diamond cubic Si (space group Fd-3m), Au on Si's site next to In on Si's site, charge 0, spin 1, about C3v symmetry, nucleus: Si with 4 Si at 2.35 to 2.36 Å, 7.73 Å from the atom with the most spin, mean of 6 alike | r2SCAN on HSE06 geometries (remark: the ground state is unsure; the isotropic part lacks core polarization) | A_iso(²⁹Si) -3.58 MHz | anisotropic ²⁹Si hyperfine constant b (A∥ = a + 2b) -0.94 MHz
4H-silicon carbide, silicon vacancy defect complexed with sulfur incorporated on the carbon sublattice (Vac_Si–S_C), 4H polytype, charge 0, spin 1, on the hexagonal site of C and the hexagonal site of Si, about Cs symmetry, nucleus: Si with 4 C at 1.82 to 1.92 Å, 3.69 Å from the atom with the most spin, mean of 2 alike | DD-PBE0 on HSE06 geometries (remark: the isotropic part lacks core polarization) | A_iso(²⁹Si) 9.48 MHz | anisotropic ²⁹Si hyperfine constant b (A∥ = a + 2b) -0.49 MHz